{"compound": "PdSi", "space_group": "Pnma", "system": "MnP-type structure, axes b < a < c, in shear on (010) along [100], other stresses relaxed", "method": "r2SCAN", "strain energy (at 21% shear strain) [meV/atom]": 118.6, "strain energy (at 24.5% shear strain) [meV/atom]": 146.1, "strain energy (at 28% shear strain) [meV/atom]": 173.3}
{"compound": "Cu", "space_group": "Fm-3m", "system": "ordered alloy with Ge on 1 of 16 Cu sites, neutral Cu15Ge cell of symmetry Im-3m, in tension along [110], other stresses relaxed", "method": "r2SCAN", "strain energy (at 8.8% tensile strain) [meV/atom]": 21.8, "strain energy (at 10% tensile strain) [meV/atom]": 25.5}
{"compound": "BaTiO3", "space_group": "P4mm", "system": "tetragonal perovskite structure, in shear on (010) along [101], other stresses relaxed", "method": "r2SCAN", "remark": "in r2SCAN the structure is unstable, or nearly so, even before it's strained; the structure may change to another form before the highest stress", "strain energy (at 31.5% shear strain) [meV/atom]": 205.2, "strain energy (at 35% shear strain) [meV/atom]": 235.4, "strain energy (at 35.9% shear strain) [meV/atom]": 243.2}
{"compound": "titanium aluminide", "space_group": "P4/mmm, no. 123", "system": "L1_0, shear on (001) along [110] with the remaining stress components relaxed to zero", "method": "r2SCAN", "remark": "run without spin, though a magnetic state lies lower at the highest stress", "strain energy (at 1.4% shear strain) [meV/atom]": 1.2, "strain energy (at 3.5% shear strain) [meV/atom]": 7.6, "strain energy (at 7% shear strain) [meV/atom]": 30.0, "strain energy (at 10.5% shear strain) [meV/atom]": 65.8, "strain energy (at 14% shear strain) [meV/atom]": 113.0, "strain energy (at 17.5% shear strain) [meV/atom]": 169.1}
{"compound": "zinc sulfide", "space_group": "P63mc, no. 186", "system": "WZ, [2-1-10] tension, other σ_ij = 0", "method": "r2SCAN", "strain energy (at 1% tensile strain) [meV/atom]": 0.6, "strain energy (at 2.5% tensile strain) [meV/atom]": 3.7, "strain energy (at 5% tensile strain) [meV/atom]": 13.9, "strain energy (at 7.5% tensile strain) [meV/atom]": 29.7, "strain energy (at 10% tensile strain) [meV/atom]": 50.0, "strain energy (at 12.5% tensile strain) [meV/atom]": 73.8}
{"compound": "PtAl2", "space_group": "Fm-3m", "system": "fluorite-type structure, in shear on (111) along [11-2], other stresses relaxed", "method": "r2SCAN", "remark": "past the first instability in r2SCAN", "strain energy (at 35% shear strain) [meV/atom]": 278.9}
{"compound": "silver", "space_group": "Fm-3m, no. 225", "system": "pure shear stress on the (111) plane in the [1-10] direction", "method": "r2SCAN", "strain energy (at 17.5% shear strain) [meV/atom]": 21.2}
{"compound": "zirconium carbide", "space_group": "Fm-3m, no. 225", "system": "[111] tensile deformation with full transverse and shear relaxation", "method": "r2SCAN", "strain energy (at 1% tensile strain) [meV/atom]": 1.6, "strain energy (at 2.5% tensile strain) [meV/atom]": 10.1, "strain energy (at 5% tensile strain) [meV/atom]": 40.1, "strain energy (at 7.5% tensile strain) [meV/atom]": 89.2, "strain energy (at 10% tensile strain) [meV/atom]": 156.2, "strain energy (at 12.5% tensile strain) [meV/atom]": 239.4}
{"compound": "cadmium sulfide", "space_group": "P63mc, no. 186", "system": "WZ, [0001] tension, other σ_ij = 0", "method": "r2SCAN", "strain energy (at 1% tensile strain) [meV/atom]": 0.5, "strain energy (at 2.5% tensile strain) [meV/atom]": 3.3, "strain energy (at 5% tensile strain) [meV/atom]": 13.3, "strain energy (at 7.5% tensile strain) [meV/atom]": 30.2, "strain energy (at 10% tensile strain) [meV/atom]": 54.0, "strain energy (at 12.5% tensile strain) [meV/atom]": 84.2}
{"compound": "ruthenium", "space_group": "Fm-3m, no. 225", "system": "uniaxial deformation normal to the (111) planes, Poisson effect suppressed", "method": "r2SCAN", "remark": "run without spin, though a magnetic state lies lower at the highest stress; past the first instability in r2SCAN", "strain energy (at 6% tensile strain) [meV/atom]": 86.8, "strain energy (at 9% tensile strain) [meV/atom]": 180.5, "strain energy (at 12% tensile strain) [meV/atom]": 295.7, "strain energy (at 15% tensile strain) [meV/atom]": 424.5, "strain energy (at 18% tensile strain) [meV/atom]": 560.5, "strain energy (at 21% tensile strain) [meV/atom]": 698.5}
{"compound": "trinickel silicide", "space_group": "Pm-3m, no. 221", "system": "L1_2 phase, under uniaxial tensile stress along [100]", "method": "r2SCAN", "remark": "run without spin, though a magnetic state lies lower at the highest stress; past the first instability in r2SCAN", "strain energy (at 5% tensile strain) [meV/atom]": 19.0, "strain energy (at 7.5% tensile strain) [meV/atom]": 42.7, "strain energy (at 10% tensile strain) [meV/atom]": 75.1, "strain energy (at 12.5% tensile strain) [meV/atom]": 115.7, "strain energy (at 15% tensile strain) [meV/atom]": 162.8, "strain energy (at 17.5% tensile strain) [meV/atom]": 215.5}
{"compound": "molybdenum", "space_group": "Im-3m, no. 229", "system": "ordered alloy with Re substituting for 1 of 16 Mo atoms, neutral Mo15Re supercell, space group Pm-3m, uniaxial tension along [100], transverse stresses relaxed", "method": "r2SCAN", "strain energy (at 1% tensile strain) [meV/atom]": 2.0, "strain energy (at 2.5% tensile strain) [meV/atom]": 12.1, "strain energy (at 5% tensile strain) [meV/atom]": 46.0, "strain energy (at 7.5% tensile strain) [meV/atom]": 96.4, "strain energy (at 10% tensile strain) [meV/atom]": 158.2, "strain energy (at 12.5% tensile strain) [meV/atom]": 226.9}
{"compound": "hafnium carbide", "space_group": "Fm-3m, no. 225", "system": "pure shear stress on the (111) plane in the [11-2] direction", "method": "r2SCAN", "remark": "past the first instability in r2SCAN", "strain energy (at 21% shear strain) [meV/atom]": 343.1, "strain energy (at 24.5% shear strain) [meV/atom]": 457.9, "strain energy (at 28% shear strain) [meV/atom]": 584.0, "strain energy (at 31.5% shear strain) [meV/atom]": 719.9, "strain energy (at 35% shear strain) [meV/atom]": 863.0, "strain energy (at 38.5% shear strain) [meV/atom]": 1011.1}